{"formula": "RhPdBi", "sg": "#129", "xc": "r2SCAN", "D(E) averaged from about 0.2 eV below to about 0.2 eV above EF [states/eV per atom]": 0.327}
{"formula": "ZrCo2Al", "sg": "#221", "xc": "r2SCAN", "remark": "doubtful", "B0 [GPa]": 151}
{"formula": "ordered Sr0.5Ca0.5Pt2Sb2", "sg": "#99", "case": "biaxially strained by +4.5% in the (001) plane, cell otherwise fixed", "xc": "PBEsol", "remark": "doubtful", "D(E) averaged from about 0.2 eV below to about 0.2 eV above EF [states/eV per atom]": 0.528, "E_strain [meV/atom]": 51.32}
{"formula": "Ta2Co", "sg": "#140", "case": "biaxially strained by +2% in the (110) plane, cell otherwise fixed", "xc": "r2SCAN", "remark": "doubtful: the average over energy may be far from the value at the Fermi level itself, and can even change the other way", "D(E) averaged from about 0.2 eV below to about 0.2 eV above EF [states/eV per atom]": 0.904}
{"formula": "Ni12AlAgCu2", "sg": "P-1", "case": "-1.5% biaxial strain in the (010) plane", "xc": "MACE-MPA-0 (machine-learned potential)", "mean atomic volume [Å³/atom]": 11.4}
{"formula": "monoclinic HfO2", "sg": "P21/c", "experiment": "formation enthalpy = -1117.6 kJ/mol (monoclinic, 298 K, combustion calorimetry)", "xc": "MACE-MPA-0 (machine-learned potential)", "E_form [eV per atom]": -3.73}
{"formula": "Hf6SnBi2", "sg": "P-62m", "xc": "PET-OMat-S (machine-learned potential)", "lowest zone-center optical phonon frequency (negative if imaginary) [1/cm]": 47.45}
{"formula": "Co2SiGe", "sg": "P21", "xc": "SevenNet-0 (machine-learned potential)", "B0 [GPa]": 176}
{"formula": "CrSnO2", "sg": "#194", "case": "udud magnetic order", "xc": "PBEsol", "calculated energy gap [eV]": 0.00}
{"formula": "LiLu2NbO6", "sg": "#14", "xc": "r2SCAN", "remark": "doubtful", "hole eff. mass (directional harmonic avg.) [mₑ]": 2.793}
{"formula": "Nb2MoRu", "sg": "P4/mmm", "xc": "r2SCAN", "D(E) averaged from about 0.2 eV below to about 0.2 eV above EF [states/eV per atom]": 0.426, "Fermi-surface average of vF [10⁵ m/s]": 4.187}
{"formula": "Ti2V2C3", "sg": "#160", "xc": "PET-OMAD-S (machine-learned potential)", "B0 [GPa]": 199}